Simulation summary

compound & space group & system & theory & result \\
\hline
Cu$_{5}$Mg & R32 & - & HSE06 & density of states within about 0.2 eV of the Fermi level 0.242 states/eV per atom \\
CoNi$_{2}$Ga & P4/mmm & at the lattice parameters of PtNi$_{2}$Ga & r²SCAN & density of states within about 0.2 eV of the Fermi level 0.648 states/eV per atom; mean Fermi velocity 2.794 10⁵ m/s; spin polarisation near the Fermi level -51.26 %; largest spin moment on one atom 1.876 μB \\